ZrNH (P42/mmc)
functional: LDA
remark: doubtful: it includes the strain energy of another functional's geometry
energy relative to the F-43m ordering: 238.0 meV/atom

CdBaNaSb (#215)
functional: WC
remark: doubtful: it includes the strain energy of another functional's geometry
energy relative to the F-43m ordering: 118.2 meV/atom